PBE0-D3(BJ)//ωB97X-D3(BJ) gives the gas-phase dissociative electron attachment e⁻ + c-C4HF7 → c-C4F7⁻ + H (parent molecule: heptafluorocyclobutane) (remark: not checked against measurements) a reaction threshold energy from thermochemistry at 0 K of 1.03 eV. ωB97M-V//ωB97X-D3(BJ) gives the AsClBr + Cl⁺ + 2e⁻ channel in the electron ionization of gas-phase AsCl2Br (remark: not checked against measurements) a reaction threshold energy from thermochemistry at 0 K of 16.10 eV. ωB97M-V//ωB97X-D3(BJ) gives the reaction ScHCl2(g) + e⁻ → ScHCl⁺(g) + Cl⁻(g) + e⁻ (remark: not checked against measurements) a reaction threshold energy from thermochemistry at 0 K of 8.53 eV. ωB97M-V//ωB97X-D3(BJ) gives the polar dissociation of an isolated CoBr(CO) molecule to CoBr⁻ and CO⁺ by electron impact (remark: not checked against measurements; a ground state's spin is unsure) a reaction threshold energy from thermochemistry at 0 K of 14.37 eV.